Q: What does LDA on r2SCAN+rVV10 geometries give for an unsupported (101) nanosheet comprising 12 cationic layers of orthorhombic Pca21-HfO2 (polar c axis, bare surfaces) (remark: not checked against measurements; it may have no barrier to the lower form; only metastable)?
A: The vacuum level at the polarization's positive face minus that at its negative face is -3.74 eV.

Q: What does rev-vdW-DF2//r2SCAN+rVV10 give for the reaction O-H* + O-Hf(NEt2)3* → (O)2Hf(NEt2)2* + HNEt2 (later ligand exchange; following O-H* + Hf(NEt2)4 → O-Hf(NEt2)3* + HNEt2; the grafted Hf is bonded to one O of the surface) on OH-terminated amorphous SiO2 (4.1 OH/nm²) (slab model with a 1.45 nm² lateral cell) (remark: r2SCAN+rVV10 missed its lab check on barriers; may be largely strain; one patch of a glass that a learned potential made)?
A: The activation barrier is 0.22 eV, the reverse barrier (from the adsorbed products) is 0.70 eV and the overall barrier (largest rise from any state to a later one, desorption included) is 0.49 eV.

Task: estimate the rev-vdW-DF2 result for the band of the Si-H stretch of SiH3 bonded to Si (2 modes per cell) at the reacting site after the step Si2H6(g) → Si2H5* + H* (at two bonded surface atoms (bare Si and bare Si)) on Si(110) slab with H atoms on the remaining surface sites (computational cell 1.3 nm² in area) (remark: the product may have lower forms).
Answer: harmonic wavenumber (intensity-weighted mean) 2137 cm-1

Task: estimate the r2SCAN result for Ga on Zn's site in InGaZnO4 (space group P2/m) (Ga and Zn ordered in rows, charge +1).
Answer: Bader charge of Ga (one atom 0.0 Å from the defect's centre) 1.93 e, Bader charge of O (mean over 4 atoms 1.9 Å from the defect's centre) -1.31 e, Bader charge of O (one atom 2.3 Å from the defect's centre) -1.30 e, Bader charge of Ga (one atom 3.2 Å from the defect's centre) 1.91 e, Bader charge of Ga (mean over 5 atoms 3.3 Å from the defect's centre) 1.93 e and Bader charge of Zn (mean over 3 atoms 3.3 Å from the defect's centre) 1.33 e

Q: What does PBEsol ΔSCF on r2SCAN+rVV10 geometries give for an O atom (in C4H10AlO; bonded to C and Al, and to Ru of the surface) of reacted AlMe2(OiPr) (split into C4H10AlO (on Ru) and CH4 (with H from the slab, with no bond to the surface)) on Ru(0001), with a full layer of H in fcc hollows (coverage 0.99 per nm²) (remark: its lab check passed, but had no case like this; other products may be lower)?
A: The core-level O 1s binding energy (from the Fermi level, calibrated to one measured line) is 530.89 eV.

Q: What does rev-vdW-DF2 give for gaseous Ga2(NMe2)4(Me)2 (from the crystal with space group P21/c, 4 formula units per primitive cell, an ordered model of a disordered crystal)?
A: The dipole moment is 0.35 D, the lowest harmonic wavenumber is 25 cm-1, the mean Ga-N bond length is 1.988 Å and the mean Ga-C bond length is 1.973 Å.

Task: estimate the optB88-vdW//rev-vdW-DF2 result for CH3OH(a) → CH2OH(a) + H(a) on the Mo(110) surface with a preadsorbed fluorine density of 10.7 atoms/nm² (slab area 1.12 × 10⁻¹⁴ cm² per cell) (remark: the same calculation in rev-vdW-DF2 missed its lab check on clean surfaces' barriers; the layer has a lower arrangement that the search missed; the barrier may be too high, as the path starts above the reactants' lowest state; counts from the reactant's rearranged layer; the top may be too high, as its layer is in a higher form than the reactant's).
Answer: energy of the transition state less that on the clean surface, both relative to the gas 0.27 eV

Task: estimate the r2SCAN result for a substitutional B impurity at the Si site in beta-Si3N4 (charge -1, Cs symmetry, local vibrational mode: the highest of 3, mostly of atoms other than the defect's B, in a phonon gap).
Answer: share of the mode's kinetic energy (on an N 1.62 Å from the defect's B) 0.31, share of the mode's kinetic energy (on an N 1.60 Å from the defect's B) 0.26, share of the mode's kinetic energy (on a nearby Si, the highest in share of 3 such) 0.09, share of the mode's kinetic energy (on a nearby Si, the 2nd highest in share of 3 such) 0.06 and share of the mode's kinetic energy (on a nearby Si, the 3rd highest in share of 3 such) 0.03

Task: estimate the vdW-DF2 result for HBr adsorbed on bare RuAl(110) (coverage 1.00 per nm², intact) (remark: the same calculation in r2SCAN+rVV10 missed its lab check; at best metastable, as a reacted form is lower in r2SCAN+rVV10).
Answer: adsorption energy (negative if bound) -0.30 eV

Q: What does transition-state theory on r2SCAN+rVV10 give for the reaction MoCl5 → MoCl4* + Cl* at a full inhibitor layer of benzaldehyde (bound by benzaldehyde → C7H5O* + ½ H2; 2.0 per nm²) on clean W(110) surface (lateral cell area 1.48 nm², under 10 Pa of gas) (remark: not checked against measurements; an unconfirmed saddle; other bonds change too; the inhibitors move aside, over an unknown barrier; the product can fall back, so it assumes a further step that takes 1 s; with estimated vibrations)?
A: The log10 of the net rate per site in s⁻¹, ignoring competing reactions (250 °C) is -11.8, the log10 of the net rate per site in s⁻¹, ignoring competing reactions (400 °C) is -9.0 and the log10 of the net rate per site in s⁻¹, ignoring competing reactions (550 °C) is -7.8.